r2SCAN+D3(BJ) run on In5Ga3Se5S3 (No. 156), Hg_{Ga} (site 2 of 3), dopant: Hg, 16.7% (remark: doubtful) finished: net spin moment of the cell = 0.102 μB, largest spin moment on one atom = 0.034 μB
DFT-r2SCAN run on Cd5Hg2S6Se (No. 44), Vac_{Cd}[0] (site 3 of 5), 28-atom supercell (remark: doubtful: the moment doesn't fit the electron count, so bands are partly filled on this k-mesh) finished: net spin moment of the cell = 1.726 μB, largest spin moment on one atom = 0.322 μB
DFT-r2SCAN run on Ca2MnSbO6 (No. 11), Pt_{Mn}, 1 in every 4 substituted (remark: not the ground state) finished: net spin moment of the cell = 13 μB, largest spin moment on one atom = 3.778 μB
DFT-PBEsol run on Sc4InGa3N8 (No. 156), Vac_{Ga}[0] (site 2 of 3), 48-atom supercell (remark: doubtful: the cell isn't fully relaxed) finished: net spin moment of the cell = 1 μB, largest spin moment on one atom = 0.373 μB
DFT-PBEsol run on K2PtCl6-type rubidium hafnium chloride, Hf_{i}[0], 36-atom supercell (remark: doubtful: the moment doesn't fit the electron count, so bands are partly filled on this k-mesh) finished: net spin moment of the cell = 0.500 μB, largest spin moment on one atom = 0.191 μB
DFT-PBEsol run on Sc4Co3Zn (No. 123), Cd_{Zn}, 1 in every 4 substituted (remark: doubtful) finished: net spin moment of the cell = 2.377 μB
DFT-PBEsol run on ScHf2NbO8 (No. 82), Sc_{Hf}[0] (8-fold site), 24-atom supercell (remark: doubtful: the moment doesn't fit the electron count, so bands are partly filled on this k-mesh) finished: net spin moment of the cell = 0.869 μB, largest spin moment on one atom = 0.078 μB
TASK run on KSrRhH6 (F-43m), neutral H vacancy, 36-atom cell finished: net spin moment of the cell = 1 μB, largest spin moment on one atom = 0.337 μB
TASK run on MgCu2SiS4 (Pmn21), Re substituting for Si, 1 in 4 finished: net spin moment of the cell = 1 μB, largest spin moment on one atom = 0.617 μB
DFT-r2SCAN run on NbVO5 (No. 31), Mo_{Nb}, dopant: Mo, 12.5% finished: net spin moment of the cell = 1 μB
DFT (LDA) run on cubic gallium nitride, Ru_{Ga}, 1 in every 16 substituted finished: net spin moment of the cell = 0.925 μB, largest spin moment on one atom = 0.457 μB
TM run on Sr2H2BrI (No. 99), S_{Br}, 1 in every 4 substituted finished: net spin moment of the cell = 1 μB, largest spin moment on one atom = 0.427 μB
DFT-PBEsol run on chalcopyrite ZnGeP2 (I-42d), Rh substituting for Ge, 1 in 10 (remark: doubtful) finished: net spin moment of the cell = 0.309 μB, largest spin moment on one atom = 0.084 μB
WC run on Li2BF5 (Fddd), Ge substituting for B, 1 in 4 finished: net spin moment of the cell = 1 μB, largest spin moment on one atom = 0.518 μB
DFT-PBEsol run on Mn3Al8CdSi (No. 8), middle dopant pair (remark: doubtful: the moment doesn't fit the electron count, so bands are partly filled on this k-mesh) finished: net spin moment of the cell = 3.364 μB, largest spin moment on one atom = 1.249 μB
DFT-r2SCAN run on W3MoS3Se5 (Pm), Fe substituting for Mo, 1 in 4 finished: net spin moment of the cell = 2 μB, largest spin moment on one atom = 1.799 μB
DFT-HSE06 run on Mn6Co6WGe5 (No. 189), distant pair (remark: doubtful: the cell, or its vacuum, may be too small for this result) finished: net spin moment of the cell = 51.8 μB
DFT-r2SCAN run on NaScIn2Cl6 (No. 146), Vac_{In}[0] (site 1 of 2), 30-atom supercell finished: net spin moment of the cell = 1 μB, largest spin moment on one atom = 0.391 μB
r2SCAN+D4 run on InGa6P7 (No. 160), In_{P}[0] (site 4 of 7), 42-atom supercell (remark: doubtful: the moment doesn't fit the electron count, so bands are partly filled on this k-mesh) finished: net spin moment of the cell = 1.556 μB, largest spin moment on one atom = 0.178 μB
DFT-r2SCAN run on Mg2Zn3Se2Te3 (No. 8), In_{Zn} (site 1 of 3), 1 in every 9 substituted (remark: doubtful: the moment doesn't fit the electron count, so bands are partly filled on this k-mesh) finished: net spin moment of the cell = 0.875 μB, largest spin moment on one atom = 0.206 μB
r2SCAN+D3(BJ) run on SeS (P212121), N substituting for S (site 2 of 2), 1 in 16 finished: net spin moment of the cell = 1 μB, largest spin moment on one atom = 0.319 μB
rVV10 run on Bi3InSe6 (No. 8), Ti_{Bi} (site 2 of 3), 1 in every 9 substituted (remark: doubtful: the moment doesn't fit the electron count, so bands are partly filled on this k-mesh) finished: net spin moment of the cell = 0.778 μB, largest spin moment on one atom = 0.680 μB
TASK run on MgVO3 (No. 63), Se_{Mg}, 1 in every 8 substituted finished: net spin moment of the cell = 6 μB, largest spin moment on one atom = 1.128 μB
DFT-r2SCAN run on KBaCoH6 (No. 216), H_{i}[0], 36-atom supercell finished: net spin moment of the cell = 1 μB, largest spin moment on one atom = 0.639 μB
DFT-r2SCAN run on FrPbCO3F (No. 187), Vac_{Fr}[0], 28-atom supercell finished: net spin moment of the cell = 1 μB, largest spin moment on one atom = 0.110 μB
DFT-PBEsol run on YGa6AlN8 (No. 111), Al_{i}[0], 32-atom supercell (remark: doubtful: two programs disagree under PBEsol) finished: net spin moment of the cell = 0.968 μB
DFT (LDA) run on In2Al4P5Sb (P3m1), neutral Cu interstitial, 36-atom cell (remark: doubtful) finished: net spin moment of the cell = 0.001 μB, largest spin moment on one atom = 0.000 μB
PBEsol+D3 run on RbKMgH4 (I4mm), neutral Mg vacancy, 63-atom cell finished: net spin moment of the cell = 1.993 μB, largest spin moment on one atom = 0.197 μB
r2SCAN+D3(BJ) run on SrCuF4 (No. 140), O_{F}, 1 in every 16 substituted finished: net spin moment of the cell = 5 μB, largest spin moment on one atom = 1.000 μB
DFT-r2SCAN run on MgZrTa2O8 (P2), N substituting for O (site 2 of 4), 1 in 16 finished: net spin moment of the cell = 1 μB
r2SCAN+rVV10 run on Cr3AgO8 (P-1), Mn substituting for Cr (6-fold site), 1 in 9 finished: net spin moment of the cell = 10 μB, largest spin moment on one atom = 3.318 μB
PBEsol+U run on Cs2MnF5 (No. 123), Cd_{Mn}, 1 in every 4 substituted (remark: not the ground state) finished: net spin moment of the cell = 11 μB, largest spin moment on one atom = 3.414 μB